Computed values

Crystal  Symmetry  Theory  Long-wavelength refractive index  High-frequency dielectric constant  Real refractive index (589 nm)  Δn (long-wavelength limit)  Δn at 589 nm  Reciprocal dispersive power
triclinic C$_{12}$H$_{8}$O$_{14}$Sr$_{2}$  #2  r2SCAN+rVV10 shifted to the HSE06 gap  1.69  2.87  1.73  0.206  0.233  25